melt-quenched amorphous In0.45Sn0.36Zn0.19O1.585
functional: r2SCAN
remark: a learned potential made the glass
static dielectric constant: 14.5

melt-quenched amorphous Ta0.54Al0.33Hf0.13O2.105
functional: r2SCAN
remark: a learned potential made the glass
static dielectric constant: 14.8

melt-quenched amorphous Sn0.71W0.2Ge0.09O2.2
functional: r2SCAN
remark: a learned potential made the glass
static dielectric constant: 13.7

amorphous La39Sc34Hf27 oxynitride with 50% N
functional: r2SCAN
remark: a learned potential made the glass
static dielectric constant: 24.2

melt-quenched amorphous Hf0.84Y0.09Ta0.07O1.99
functional: r2SCAN
remark: a learned potential made the glass
static dielectric constant: 18.8

melt-quenched amorphous Zr0.72Si0.28O2
functional: r2SCAN
remark: a learned potential made the glass
static dielectric constant: 16.0

melt-quenched amorphous Pb0.35Bi0.29Si0.19La0.17O1.42
functional: r2SCAN
remark: a learned potential made the glass
static dielectric constant: 20.1

amorphous Al52Hf48 oxide
functional: r2SCAN
remark: a learned potential made the glass
static dielectric constant: 13.0

amorphous In78Si16Mg6 oxide
functional: r2SCAN
remark: a learned potential made the glass
static dielectric constant: 13.4

amorphous Si79Ca21 oxynitride with 36% N
functional: r2SCAN
remark: a learned potential made the glass
static dielectric constant: 7.64

amorphous Hf62Ge31Si7 oxide
functional: r2SCAN
remark: a learned potential made the glass
static dielectric constant: 13.0

melt-quenched amorphous Zr0.84Hf0.1La0.06OxNy (N/(N+O) = 0.08)
functional: r2SCAN
remark: a learned potential made the glass
static dielectric constant: 24.2

melt-quenched amorphous Hf0.35La0.25Y0.25Ti0.15O1.75
functional: r2SCAN
remark: a learned potential made the glass
static dielectric constant: 20.8

melt-quenched amorphous B0.67Ca0.33O1.335
functional: r2SCAN
remark: a learned potential made the glass
static dielectric constant: 7.58

melt-quenched amorphous Ta0.92Hf0.08O2.46
functional: r2SCAN
remark: a learned potential made the glass
static dielectric constant: 18.7

melt-quenched amorphous Sn0.5Ge0.27Ga0.14Hf0.09O1.93
functional: r2SCAN
remark: a learned potential made the glass
static dielectric constant: 13.6